Simulation summary

## YLa$_{3}$O$_{6}$(11-20) surface in P3m1, 3.8 Å film
PBEsol results
mean distance to the nearest neighbour: 2.194 Å
distance between the film's outermost nuclei: 2.307 Å
shortest distance between two atoms: 2.117 Å

## fcc Ni(001) surface, 8.8 Å film
PBE results
mean distance to the nearest neighbour: 2.451 Å
distance between the film's outermost nuclei: 6.938 Å
shortest distance between two atoms: 2.442 Å

## wurtzite ZnSe(10-10) surface, 6.9 Å film
PBEsol results
mean distance to the nearest neighbour: 2.372 Å
distance between the film's outermost nuclei: 5.035 Å
shortest distance between two atoms: 2.331 Å

## wurtzite CuCl(10-10) surface in P6$_{3}$mc, 9.9 Å film
PBE results
mean distance to the nearest neighbour: 2.286 Å
distance between the film's outermost nuclei: 7.947 Å
shortest distance between two atoms: 2.264 Å

## Ti$_{2}$O$_{3}$(0001) surface in R-3c, 9.2 Å film
LDA results
mean distance to the nearest neighbour: 1.911 Å
distance between the film's outermost nuclei: 7.896 Å
shortest distance between two atoms: 1.807 Å

## CaCd2As2 in P-3m1, (11-20) surface, 8.9 Å film
PBE results
mean distance to the nearest neighbour: 2.770 Å
distance between the film's outermost nuclei: 7.010 Å
shortest distance between two atoms: 2.708 Å

## ordered Mg$_{0.5}$Zn$_{0.5}$Se(11-20) surface in P3m1, 6.2 Å film
PBE results
mean distance to the nearest neighbour: 2.463 Å
distance between the film's outermost nuclei: 4.513 Å
shortest distance between two atoms: 2.396 Å

## HfWNi4 in C2/m, (100) surface, 11.7 Å film
PBEsol results
mean distance to the nearest neighbour: 2.506 Å
distance between the film's outermost nuclei: 10.28 Å
shortest distance between two atoms: 2.447 Å